Computed values

Task: estimate the r²SCAN with spin–orbit coupling result for electrons in Al2SnO5 (space group Cmcm).
Answer: highest power factor normalised by the relaxation time at 300 K 2.6 ×10¹⁰ W/(m K² s), highest power factor normalised by the relaxation time at 600 K 7.3 ×10¹⁰ W/(m K² s) and highest power factor normalised by the relaxation time at 900 K 13 ×10¹⁰ W/(m K² s)

Task: estimate the DFT-HSE06 result for free holes in NaCl-type DySb.
Answer: highest power factor normalised by the relaxation time at 300 K 0.17 ×10¹⁰ W/(m K² s), highest power factor normalised by the relaxation time at 600 K 0.77 ×10¹⁰ W/(m K² s) and highest power factor normalised by the relaxation time at 900 K 1.7 ×10¹⁰ W/(m K² s)